First-principles data

PBE gives GdScO3 (Pnma, orthorhombic) a net moment of 1.40 μB/atom.
WC predicts that the (110) surface of Co2FeSi (Fm-3m) (7.8 Å film) has a net moment of 1.24 μB/atom.
HSE06 gives a two-dimensional crystal of VMoO5 (P4/n, tetragonal) (1-layer slab) a net moment of 0.14 μB/atom.
LDA predicts that the (100) C38-type MnAlGe surface (3.8 Å slab) has a net moment of 1.05 μB/atom.
HSE06 gives the (001) NiNbO4 surface (P2/c, monoclinic) (9.9 Å slab) a net moment of 0.17 μB/atom.
PBE predicts that the (10-10) NiPt surface (R-3m, rhombohedral) (4.7 Å slab) has a net moment of 0.57 μB/atom.
PBE gives the (010) Fe3CoPtNi surface (Amm2, orthorhombic) (7.4 Å slab) a net moment of 1.88 μB/atom.
r²SCAN gives CsFe2As2 (I4/mmm, tetragonal) a net moment of 0.46 μB/atom.
PBEsol predicts that SrCuMnAs2 (I-4m2, tetragonal) has a net moment of 0.74 μB/atom.
PBE predicts that the (100) CaMnSi surface (P4/nmm, tetragonal) (3.9 Å slab) has a net moment of 1.08 μB/atom.
PBEsol predicts that Mo4FeCoB4 (P4/m) has a net moment of 0.20 μB/atom.
r²SCAN predicts that the (100) GdRuPdSi2 surface (I-4m2, tetragonal) (4.1 Å slab) has a net moment of 1.44 μB/atom.
RPBE predicts that the (10-10) surface of Hf2CrN3 (P-3m1) (11.0 Å film) has a net moment of 0.21 μB/atom.
PBEsol gives the (11-20) TiCrCN surface (R3m, rhombohedral) (5.9 Å slab) (remark: not the ground state) a net moment of 0.00 μB/atom.
PBE predicts that W3Fe3Ge2 (Pmmm, orthorhombic) has a net moment of 0.73 μB/atom.
PBEsol gives the (110) CrTiHfN3 surface (I4mm, tetragonal) (6.5 Å slab) a net moment of 0.44 μB/atom.